Calculated properties

[RPA@r²SCAN] Au2InSb (Pm) (remark: doubtful: it includes the strain energy of another functional's geometry): excess enthalpy over a mechanical mixture of P21/m AuSb and P21/m AuIn = 5.431 meV/atom